wurtzite GaN with Mg on 8.33% of the cation sites and Zr on 8.33% of the cation sites, (0001) film at +2% biaxial strain, one quasi-random Ga40Mg4Zr4N48 cell | r2SCAN+rVV10 | average Born dynamical charge of N transverse to the c axis: -2.72 e | mean Z*_zz of N (z ∥ c): -2.88 e
wurtzite Al0.75Sc0.25N doped with Zn on 6.25% of cation sites and charge-compensated by vacancies on 2.08% of the N sites, zero external stress, random alloy modelled by one Al33Sc12Zn3N47 SQS | r2SCAN+rVV10 | average Born dynamical charge of N transverse to the c axis: -2.69 e | mean Z*_zz of N (z ∥ c): -2.83 e